First-principles data

AsGe3La2Pd4 (P4mm), neutral palladium vacancy (VPd) (next to 2 As and 2 Ge), pure-element reservoirs, 30-atom supercell | BEEF-vdW (remark: doubtful: it includes the strain energy of another functional's geometry) | formation energy 1.0 eV
InSe2, neutral Se vacancy (next to 3 In) in a sheet, 24-atom cell, In-rich | SevenNet-l3i5 (machine-learned potential) | formation energy 0.3 eV
Ge2Si5Sn5 (P3m1), neutral germanium on the tin site (GeSn) (site 4 of 5), pure-element reservoirs, 36-atom supercell | r²SCAN+SOC (remark: doubtful: it includes the strain energy of another functional's geometry) | formation energy -0.1 eV
AsFr2P2 (Fmmm), neutral francium vacancy (VFr) (8-fold site), pure-element reservoirs, 30-atom supercell | DFT-r2SCAN | formation energy 1.8 eV
La4O9Sr3 (R3), neutral oxygen vacancy (VO) (site 2 of 3), pure-element reservoirs, 32-atom supercell | r²SCAN+D4 | formation energy 6.3 eV
Ru3Ta4W (I4/mmm), neutral tungsten vacancy (VW), pure-element reservoirs, 32-atom supercell | r²SCAN-L (remark: doubtful: it includes the strain energy of another functional's geometry) | formation energy 1.5 eV
Al9BaFe2 (P6/mmm), neutral iron vacancy (VFe), pure-element reservoirs, 24-atom supercell | MACE-MPA-0 (machine-learned potential) | formation energy 1.6 eV
MgTi2Pd4Zn (R-3m), neutral Pd vacancy (14-fold site), 32-atom cell, from the pure elements | DFT-HSE06 (remark: doubtful: it includes the strain energy of another functional's geometry) | formation energy 2.0 eV